{"formula": "I3La3Sb", "sg": "I4132, #214", "xc": "r²SCAN", "modulus of rigidity [GPa]": 14, "Young's modulus (Y) [GPa]": 35}